At the r2SCAN meta-GGA level, Fe6CoPt5 (#71) shows a Fermi-level density of states of 0.72 per eV per atom. According to r2SCAN meta-GGA, Ca2Pt3Au4 (#69) has a Fermi-level density of states of 0.28 per eV per atom. At the r2SCAN meta-GGA level, La8RuRh2Ir (#10) shows a Fermi-level density of states of 0.77 per eV per atom. At the r2SCAN meta-GGA level, CePt3Be2 (P6/mmm) shows a Fermi-level density of states of 0.41 per eV per atom.